DFT results

Crystal & Symmetry & Method & Density of states within about 0.2 eV of the Fermi level [states/eV per atom] \\
\hline
Cd1 O1 Te2 Zn2 & Cm & r2SCAN+rVV10 & 0.041 \\